Computed values

Formula, Space group, Case, Functional, Result
ZrSiO4, I41/amd, Gd on Si's site, HSE06, "distance from the Gd atom to its nearest neighbour, O (charge +3) 2.02 Å; displacement of the Gd atom from the lattice site (charge +3) 1.55 Å; distance from the Gd atom to its nearest neighbour, O (charge +2) 2.06 Å; displacement of the Gd atom from the lattice site (charge +2) 1.37 Å; distance from the Gd atom to its nearest neighbour, O (charge +1) 2.04 Å; displacement of the Gd atom from the lattice site (charge +1) 0.69 Å"
ZnInGaO4 (IGZO), "R3m, No. 160", Gd_In center, r²SCAN, "distance from the Gd atom to its nearest neighbour, O (charge 0) 2.28 Å; displacement of the Gd atom from the lattice site (charge 0) 0.19 Å"